Calculated properties

Q: What does r2SCAN give for Hg3S2Se [P3m1]?
A: The formation energy is -0.23 eV per atom.

Q: What does PBEsol give for ZrTiSi4 [Amm2, orthorhombic]?
A: The formation energy is -0.71 eV per atom.

Task: estimate the PBEsol result for Ga3AlSb4 [P3m1, trigonal].
Answer: formation energy -0.11 eV per atom

Task: estimate the LDA result for B3P2N [Cmc21] (remark: doubtful: it includes the strain energy of another functional's geometry).
Answer: formation energy -0.43 eV per atom

Q: What does PBE+D3(BJ) give for lithium formate monohydrate (LiCH3O3)?
A: The formation energy is -1.28 eV per atom.

Q: What does r2SCAN give for Y3Pt4 [R-3, rhombohedral]?
A: The formation energy is -1.31 eV per atom.

Q: What does SevenNet-l3i5 (machine-learned potential) give for Ba2HfZrSe6 [P-3m1]?
A: The formation energy is -1.62 eV per atom.

Task: estimate the PBE result for Ga2AlAs2Sb [P3m1].
Answer: formation energy -0.30 eV per atom